V2Se5 (#55), at 3 GPa | DFT-LDA (remark: doubtful: it includes the strain energy of another functional's geometry) | enthalpy relative to the I4/mmm phase -327.0 meV atom⁻¹